First-principles data

| Compound | Space group | System | Method | Remark | Result |
|---|---|---|---|---|---|
| Al2ZnAg9 | P4/mmm | - | r²SCAN | - | electronic density of states near the Fermi level (within about 0.4 eV) 0.279 states/eV per atom |
| ScAlN2 | P4/nmm | (101) surface, 11.5 Å film | r²SCAN+rVV10 | - | surface energy per unit area 3.2 J m-2 |
| GaMg3 | Pmmn | neutral magnesium vacancy (V(Mg)) (site 1 of 2), simulation box of 32 atoms | HSE06 | - | electronic density of states near the Fermi level (within about 0.4 eV) 0.298 states/eV per atom |
| ZnSnSSe | - | substitutional cadmium impurity at the zinc site (Cd(Zn)) in a sheet, substituted fraction x = 1/9 | r²SCAN | doubtful | electron affinity (EA) 3.8 eV |
| FeCaPN | P4/nmm | (100) face, film 7.3 angstroms in thickness | r²SCAN | - | magnetization M 0.3 μB per atom |
| SiTe2 | C2/c | - | HSE06+D3(BJ) | - | calculated bandgap 0.3 eV |
| ZrHf4S10 | P-3m1 | - | r²SCAN+D3(BJ) | - | lattice parameter a 3.638 Å; unit cell dimension c 29.34 Å |
| In2PSb | P-3m1 | (10-10) face, film 3.4 angstroms in thickness | TM | doubtful | electronic density of states near the Fermi level (within about 0.2 eV) 0.357 states/eV per atom |
| Th2N2Se | P-3m1 | (11-20) face, film 6.0 angstroms in thickness | HISS | - | electron affinity (EA) 2.1 eV |
| Ga2Pt2ScSr | P-3m1 | (10-10) face, film 11.4 angstroms in thickness | r²SCAN | - | average distance from each atom to its closest neighbor 2.668 Å; film thickness (nucleus to nucleus) 10.04 Å; minimum distance between any two atoms 2.436 Å |
| AlLa6Sb2 | P-62m | (10-10) face, film 14.7 angstroms in thickness | r²SCAN | - | electronic density of states near the Fermi level (within about 0.2 eV) 1.409 states/eV per atom |
| VScO4 | C2/c | substitutional silver impurity at the vanadium site (Ag(V)), substituted fraction x = 1/4 | HSE06 | doubtful: two programs disagree under PBEsol | ΔE_sub 13.1 eV |